Calculated properties

Crystal	Symmetry	Case	Method	Remark	Result
Eu2SnSeTe2	Immm	-	r²SCAN	-	maximum local spin moment 6.542 μ_B
RhFeLa<sub>2</sub>O<sub>6</sub>	#148	-	GGA-PBEsol	-	maximum local spin moment 3.737 μ_B; median energy of optical transitions 2.320 eV
H<sub>4</sub>CoNBr<sub>3</sub>	#173	-	HSE	-	maximum local spin moment 2.651 μ_B
MnCuCs<sub>2</sub>I<sub>5</sub>Cl	#42	spins parallel	DFT-LDA	-	maximum local spin moment 3.758 μ_B
CrIr<sub>2</sub>Sr<sub>3</sub>O<sub>9</sub>	#63	-	r²SCAN	-	maximum local spin moment 2.640 μ_B
MoV<sub>2</sub>TaO<sub>6</sub>	#146	-	HSE	doubtful	maximum local spin moment 2.108 μ_B
Na3CrBr6	P-31c	-	r²SCAN	-	maximum local spin moment 2.874 μ_B
IrRb<sub>2</sub>CsO<sub>4</sub>	#119	-	LAK	-	maximum local spin moment 1.049 μ_B
Fe<sub>11</sub>V<sub>6</sub>B<sub>5</sub>	#12	-	GGA-PBE	-	maximum local spin moment 1.920 μ_B
H<sub>4</sub>NiO<sub>2</sub>F<sub>2</sub>	#12	-	rev-vdW-DF2	-	maximum local spin moment 1.670 μ_B; median energy of optical transitions 11.97 eV
CrCdTlCl<sub>6</sub>	#149	-	rMS-RPBEl	-	maximum local spin moment 2.911 μ_B
NiUSr<sub>2</sub>O<sub>6</sub>	#225	-	HSE12s	-	maximum local spin moment 1.754 μ_B
monoclinic gadolinium niobate	-	+1% uniaxial strain along [010]	PBE0	-	maximum local spin moment 6.939 μ_B
MnTiCl6	R-3	-	DD-RSH-CAM	-	maximum local spin moment 4.670 μ_B
AlRuIn<sub>2</sub>O<sub>6</sub>	#148	-	HSE	-	maximum local spin moment 0.879 μ_B
MnAsS4	C2/m	spins parallel	DFT-LDA	-	maximum local spin moment 2.159 μ_B
Co<sub>2</sub>SrO<sub>3</sub>	#65	+1.12% shear strain between [001] and [010]	HSE	doubtful	maximum local spin moment 0.935 μ_B
ZnPdCo<sub>2</sub>Sc<sub>4</sub>	#166	spins alternating (0001) planes	GGA-PBEsol	doubtful	maximum local spin moment 0.000 μ_B
CoMg<sub>3</sub>O<sub>4</sub>	#65	-	GGA-PBEsol	-	maximum local spin moment 2.529 μ_B
MnLiCs<sub>2</sub>I<sub>6</sub>	#164	-	HSEsol	-	maximum local spin moment 4.317 μ_B
CrAg<sub>2</sub>S<sub>2</sub>F	#164	spins tetrahedral	HSE	-	maximum local spin moment 2.976 μ_B; total energy with respect to the solution started from parallel spins 35.35 meV per Cr atom
VNi<sub>2</sub>AgS<sub>4</sub>	#111	+2% biaxial strain in the (001) plane, other dimensions held	HSE	-	maximum local spin moment 0.907 μ_B
cerium sesquioxide	#164	-4.5% biaxial strain in the (11-20) plane	HSE	-	maximum local spin moment 0.972 μ_B
VCr<sub>3</sub>MgSe<sub>8</sub>	#160	-	GGA-PBEsol	-	maximum local spin moment 2.760 μ_B